Calculated properties

## Ba₂MgCd₃Ge₄ in C222, under biaxial strain of -0.5% in the (001) plane
r2SCAN results
remark: without LO-TO splitting
highest Γ-point phonon frequency: 243 1/cm